With ωB97M-V//ωB97X-D3(BJ), we obtain for the gas-phase dissociation SMe⁺ → H2CS⁺ + H (parent molecule: methanethiyl radical) (remark: not checked against measurements) a dissociation energy (T = 0 K) of 2.29 eV.